Calculated properties

Crystal, Symmetry, Case, Method, Remark, Result
oxygen vacancy near the a-HfO2/a-SiO2 interface (model 2), -, "1.8 Å into the amorphous HfO2 from interface 1, total charge 0, reaction: among the atoms of the O vacancy + H2, a step that breaks Hf-O, Hf-O, Hf-H, Hf-H, Hf-O and Hf-O and forms Hf-H, Hf-H, Hf-O and Hf-H", r2SCAN+rVV10 + transition-state theory with a kT/h prefactor, one path at one site in one model; a more direct path may be much lower; not checked against measurements, log10 of the zero-point-corrected forward rate per second (at 125 °C) 7.3; log10 of the zero-point-corrected forward rate per second (at 400 °C) 9.8; log10 of the zero-point-corrected reverse rate per second (at 125 °C) -2.6; log10 of the zero-point-corrected reverse rate per second (at 400 °C) 4.0
amorphous SiO2 with 4.1 OH/nm², -, "band of the rock of CH2 bonded to C and N (mixed with the rock of CH3 bonded to C; one mode per cell) at the reacting site before the step (O)2Hf(NEtMe)2* + H2O → (O)2Hf(NEtMe)(OH)* + HNEtMe (earlier: Hf(NEtMe)4 binds at O-H and loses NEtMe as HNEtMe, then the grafted group loses NEtMe as HNEtMe to another O-H), A_cell = 1.5 nm²", GGA-PBEsol, "not checked against measurements; one small patch, and a learned potential made the glass", "infrared intensity (per cell, field normal to the surface) 0.5 km/mol"
bimolecular gas-phase addition step NH3 + CrO2Cl2 → Cr(NH2O)(OH)Cl2, -, -, r2SCAN-D4 on a saddle from the learned potential OrbMol-v2, not checked against measurements; DFT didn't confirm this saddle, "transition-state electronic energy relative to the separated reactants (singlet path, step 2 of 2) 142.4 kJ/mol"
gas-phase proton-transfer reaction MoCl2F2 + HF → MoClF3 + HCl, -, -, ωB97M-V//ωB97X-D3(BJ), this method missed its lab check on transition metals' reaction enthalpies, reaction enthalpy at 298 K 8.3 kJ/mol; Gibbs energy of reaction at 100 °C and 1 bar 7.9 kJ/mol; Gibbs energy of reaction at 200 °C and 1 bar 7.7 kJ/mol; Gibbs energy of reaction at 300 °C and 1 bar 7.5 kJ/mol; Gibbs energy of reaction at 400 °C and 1 bar 7.3 kJ/mol
the reaction Rh(C2H4)2Cp(g) + 5/2 N2H4(g) → Rh(s) + 2 C2H4(g) + 5 HCN(g) + 5 H2(g), -, -, RPBE//rev-vdW-DF2, "this method missed its lab check, putting depositions too far uphill", electronic reaction energy 4.47 eV; reaction free energy with each gas at 1 bar (200 °C) -2.89 eV; reaction free energy with each gas at 1 bar (300 °C) -4.11 eV; reaction free energy with each gas at 1 bar (400 °C) -5.34 eV
clean GaSb(110), -, "reaction Zn(C2H5)2(g) → ZnC2H5* + C2H5* (dissociative adsorption; ZnC2H5 goes to the Sb atom and C2H5 to the Ga atom) at two bonded surface atoms (bare Ga and bare Sb), 1.58 nm² cell", HSE06-D3(BJ)//r2SCAN+rVV10, r2SCAN+rVV10 missed its lab check on barriers, activation barrier (from the adsorbed state) 0.09 eV; transition-state energy (relative to the separated reactants) -0.94 eV; reverse barrier 0.68 eV; overall barrier (largest rise from any state to a later one) 0.09 eV
ferromagnetic Ni(100) with one Ni atom at a depth of 5.2 Å replaced by Si, -, -, r2SCAN+rVV10 on rescaled rev-vdW-DF2 geometries, the same calculation in rev-vdW-DF2 missed its lab check on pure metals, "substitution energy (Si taken from solid Si, Ni returned to ferromagnetic solid Ni) -1.56 eV"
ruthenium silicide RuSi, "Pm-3m, cubic", "platinum diffusion by exchange with a vacancy, Si sublattice, paired with V_Si, rich limits at the elemental references or the onset of spontaneous vacancy formation, other compounds not considered", optB86b-vdW on r2SCAN geometries, the same calculation in r2SCAN missed its lab check; an upper bound; diffusion in real samples may be far faster, activation energy of diffusion with equilibrium vacancies (Ru-rich) 2.41 eV; activation energy of diffusion with equilibrium vacancies (Si-rich) 3.01 eV
GaN (P63mc) with Zr on 1.39% of the Ga sites (6.1×10²⁰ cm⁻³), -, "periodic array of neutral dopants, at the undoped r2SCAN lattice, no spin-orbit coupling", r²SCAN, not checked against measurements, number of free electrons per dopant 1
first transition state in the aqueous cleavage of the Si-C bond of SiF3-CH2SiH3 (a cluster model of SiC or SiCO) by water (helped by ethylenediamine), -, "3 further explicit waters, etchant at 1 mol/L, associative path; at this point: Si-O forms and H transfer", B3LYP-D4/C-PCM, -, Si-C distance (bond to the leaving group) 1.818 Å; magnitude of the imaginary frequency 53 cm-1; Si-O distance (forming bond) 2.887 Å; angle between the forming bond and the bond to the leaving group 82 degrees
amorphous In-Ga-Zn-O (In:Ga:Zn = 1:4:1), -, "Ga atom (bonded to 5 O; 3.39 Å from the defect) at an O vacancy (charge +2; the missing O was bonded to 2 Ga and 1 Zn; nearest metals Ga at 2.1 Å, Ga at 2.4 Å, Ga at 2.8 Å, Ga at 3.0 Å and Zn at 3.2 Å)", r²SCAN, such values missed their lab check; a learned potential made the glass, quadrupole coupling C_Q of ⁷¹Ga -9.2 MHz; field-gradient asymmetry η 0.71
"thermal ALD of NiSi on Ni/Si-terminated NiSi(010) (axes b < a < c) from NiCp2, then Si2Cl6, then H2", -, "doses: 10 Pa for 2 s then 100 Pa for 10 s then 100 Pa for 10 s, with 5 s purges", a mean-field microkinetic model on optB88-vdW//rev-vdW-DF2 (worse than guessing on published processes), "this model missed its lab check; growth from the precursor alone may be false; the model has no sink for the precursor's carbon, so any that stays limits growth; saturation is unsure, as dense layers rebuild the surface; no growth of NiSi, with solid SiC favoured; that may be false, as this functional puts deposition too far uphill; not yet steady; a gap in growth may be false, as a full layer can jam in the model", net Ni growth per cycle (300 °C) 0.012 atoms/nm²; net Si growth per cycle (300 °C) 0.013 atoms/nm²
RhAl, Pm-3m, "in tension along [110], other stresses relaxed", RPBE, past the first instability in r2SCAN, true tensile stress (at 10% tensile strain) 19.8 GPa; true tensile stress (at 12.5% tensile strain) 22.9 GPa; true tensile stress (at 15% tensile strain) 25.1 GPa; true tensile stress (at 17.5% tensile strain) 26.7 GPa; true tensile stress (at 20% tensile strain) 27.8 GPa; true tensile stress (at 22.5% tensile strain) 28.3 GPa
Ru, "Fm-3m, cubic", "[11-2] shear on (111) at fixed hydrostatic p = 4 GPa, other σij relaxed, σ and ε taken with respect to the unsheared state at p", RPBE, past the first instability in r2SCAN, true shear stress (at 10.5% shear strain) 14.6 GPa; true shear stress (at 14% shear strain) 18.4 GPa; true shear stress (at 17.5% shear strain) 21.1 GPa; true shear stress (at 21% shear strain) 22.2 GPa; true shear stress (at 24.5% shear strain) 21.4 GPa
clean (111) surface of Ag, -, "reaction H2O → OH* + H* (dissociative adsorption), lateral cell area of 1.15 nm²", rev-vdW-DF2//r2SCAN+rVV10, r2SCAN+rVV10 missed its lab check on barriers, activation barrier (from the adsorbed state) 1.68 eV; transition-state energy (relative to the separated reactants) 1.44 eV; reverse barrier 0.35 eV; overall barrier (largest rise from any state to a later one) 1.68 eV
aluminum nitride AlN, "P6_3mc, hexagonal", "(10-11) face, wurtzite, 18.9 Å slab relaxed in the 1×1 cell, cleaved between planes 0.39 Å apart, Al-terminated on both faces, N atom 0.68 Å below the outermost atom on one face", r²SCAN, may depend on the slab's thickness, outward displacement from the bulk site -0.05 Å; lateral displacement from the bulk site 0.05 Å; Bader charge -2.08 e; shortest N-Al distance 1.796 Å; atomic magnetic moment 0.27 μB
"initially bare rutile TiO2(110), after replacing 3.5 O per nm² by S", -, A = 1.15 nm² per surface cell, r2SCAN+rVV10, from a provisional projection; sensitive to the slab's thickness, mean ICOHP of the intact back bonds to O before the modification (surface Ti bonded to 1 S of the added atoms) -4.25 eV; mean ICOHP of the intact back bonds to O after the modification (surface Ti bonded to 1 S of the added atoms) -4.52 eV
amorphous In-Ga-Zn oxide (In:Ga:Zn = 1:1:2), -, "O atom (bonded to 3 In and 1 Zn; 3.12 Å from the defect) at an O vacancy holding two H (charge +2; as one H on metal and a hydroxyl; the missing O was bonded to 1 Ga and 2 Zn; nearest metals Ga at 1.9 Å, Zn at 2.0 Å, Zn at 2.5 Å, Ga at 3.3 Å and Zn at 3.4 Å)", r²SCAN, "not checked against measurements; a learned potential made the glass; without the cell's charged background, about 0.2 eV higher per unit of positive charge; with the core hole its sign may differ", initial-state O 1s binding-energy shift (relative to its element's mean in the defect-free film) 0.40 eV; initial-state O 1s binding-energy shift (relative to the same atom without the defect) 0.31 eV
F-43m 3C-SiC with O impurities filling 3.12% of the C sites (N_O = 1.5×10²¹ cm⁻³), -, "ordered array of charge-neutral dopants, undoped r2SCAN cell parameters, dopant point group 3m", r²SCAN, "not checked against measurements; another form is close in energy, and other methods may prefer it", mean nearest-neighbor distance of O 2.030 Å; shortest nearest-neighbor distance of O 1.916 Å; longest nearest-neighbor distance of O 2.371 Å; displacement of O from the lattice site 0.19 Å; mean nearest-neighbor distance of the replaced atom in the undoped host 1.887 Å; mean linear lattice strain if the cell were freed -0.019 %
amorphous oxide of In and Zn in the atomic ratio 1:1, -, "O atom (bonded to 1 In and 2 Zn; 3.33 Å from the defect) at an O vacancy with one H 2.0 Å away (charge -1; as H on metal; the missing O was bonded to 1 In and 3 Zn; the metals nearest to the vacant site are In at 1.6 Å, Zn at 1.9 Å, Zn at 2.1 Å, Zn at 2.6 Å and Zn at 3.3 Å)", r²SCAN, "not checked against measurements; a learned potential made the glass; it may ionize in a larger cell; metals trap two of the electrons, and in HSE06 such forms are almost never as stable as charge +1; without the cell's charged background, about 0.2 eV higher per unit of positive charge; with the core hole its sign may differ", initial-state O 1s binding-energy shift (relative to its element's mean in the defect-free film) -0.69 eV; initial-state O 1s binding-energy shift (relative to the same atom without the defect) -0.33 eV
amorphous oxide of Ga and Zn in the atomic ratio 2:1, -, hydroxyl's H at interstitial H (charge -1; with two electrons trapped on metals), LAK on r2SCAN geometries, "such values missed their lab check, which had only other elements; a learned potential made the glass; some sites may ionize in a larger cell; some sites aren't minima in HSE06; most sites include a lasting rearrangement of the glass", size of the quadrupole coupling C_Q of ²H (mean over 34 sites) 0.246 MHz; size of the quadrupole coupling C_Q of ²H (lowest of 34 sites) 0.164 MHz; size of the quadrupole coupling C_Q of ²H (highest of 34 sites) 0.313 MHz; scatter (1σ) of the size of the quadrupole coupling C_Q of ²H (over 34 sites) 0.046 MHz; size of the quadrupole coupling C_Q of ²H (mean over the 9 sites where its O is bonded to 2 Ga) 0.259 MHz; size of the quadrupole coupling C_Q of ²H (mean over the 7 sites where its O is bonded to 1 Ga and 1 Zn) 0.277 MHz
F on O's site in amorphous In-Ga-Zn oxide (In:Ga:Zn = 2:1:2), -, "at an O site originally bonded to Zn at 2.00 Å, Zn at 2.10 Å, In at 2.15 Å, In at 2.18 Å, Fermi level at the conduction band minimum, against ½F2 and ½O2", HSE06 (relaxed in HSE06), a learned potential made the glass; not checked against measurements; one site in one model; includes a lasting rearrangement of the glass, formation energy (charge -1) 1.71 eV
vacuum-separated ZrO2 (111) slab containing 5 cation planes and constructed from the nonpolar orthorhombic structure (space group Pbcn), -, "each surface loses 2 O per 48 Å² cell and gains 2 F per O lost, hkl referred to a 5.0 × 5.6 × 5.2 Å cell", LDA on r2SCAN+rVV10 geometries, not checked against measurements; the Pbcn crystal isn't quite a minimum; the bare film is only metastable, "energy change from the bare film (per O replaced by 2 F, taking up HF and giving off H2O, negative if favorable) -2.504 eV"
titanium carbide TiC, "Fm-3m, cubic", "lithium dopant on a titanium site (LiTi), chemical potentials bounded by the elemental phases or spontaneous vacancy formation, competing compounds not considered", optB86b-vdW on r2SCAN geometries, not checked against measurements, "solution energy (Ti-rich, Li from bulk Li) 4.92 eV; solution energy (C-rich, Li from bulk Li) 4.06 eV"
"CH3NCH2/Mo3Si(110) (Si-terminated, Si precoverage 14.8 nm⁻²)", -, lateral cell area: 1.35 nm², optB88-vdW//rev-vdW-DF2, the same calculation in rev-vdW-DF2 missed its lab check on clean surfaces; the surface itself rearranges; the layer has a lower arrangement that the search missed, adsorption energy (negative if bound) -2.21 eV; change in adsorption energy from the clean surface (positive if weaker) -0.55 eV
an extra Ag atom in organosilicate glass (SiCOH) with one methyl group to three Si, -, "charge +2, mean over cells' lowest sites", r²SCAN, the glass is a bond-switching model, Bader charge of Ag 0.72 e; net spin moment 1 μB
zincblende SiGe, "F-43m, cubic", "tantalum dopant on a silicon site (TaSi), an ordered alloy, charge -1, spin 1, about Td symmetry, nucleus: Si with 4 Ge at 2.39 to 2.40 Å, 3.96 Å from the atom with the most spin, mean of 12 alike", PBEsol on HSE06 geometries, -, net spin on the atom (in its Voronoi cell) 0.020 electrons
amorphous In-Ga-Zn-O (In:Ga:Zn = 1:2:1), -, "Zn atom (bonded to 4 O at 1.89 to 2.23 Å), quenched sample no. 6, free of defects", r2SCAN with semicore states, such values missed their lab check; a learned potential made the glass, quadrupole coupling C_Q of ⁶⁷Zn 28.4 MHz
polar Pca2₁ HfO2 with cation-site fractions of 9.38% Al and 9.38% V, -, "zero external stress, one Hf26Al3V3O64 SQS supercell, one domain, index 1 for the long axis and 3 for the polar axis, pointing along P relative to fluorite", LDA, not checked against measurements, elastic constant C11 324 GPa; elastic constant C22 368 GPa; elastic constant C33 371 GPa; elastic constant C23 130 GPa; elastic constant C13 104 GPa; elastic constant C12 138 GPa
A-type La2O3, -, gallium dopant on a lanthanum site (GaLa), HSE, r2SCAN misplaces the host's 4f levels; the carriers may be the host's own; a charge may not be stable; the host's gap may be too narrow, transition level above valence band (+3/+2) 0.48 eV; transition level below conduction band (+3/+2) 4.75 eV; transition level above valence band (+2/0) 1.09 eV; transition level below conduction band (+2/0) 4.14 eV
SiCl4 adsorbed on Ni-terminated δ-Ni2Si(100) (axes b < a < c) precovered with 13.4 Si per nm², -, 1.05 nm² cell, r2SCAN+rVV10//rev-vdW-DF2, the same calculation in rev-vdW-DF2 missed its lab check on clean surfaces, adsorption energy (negative if bound) -0.45 eV
amorphous Ni55W45 with one Ni atom replaced by Na, -, site average, PBEsol on r2SCAN geometries, not checked against measurements; a learned potential made the glass, substitution energy (against bulk Na and bulk Ni) 3.49 eV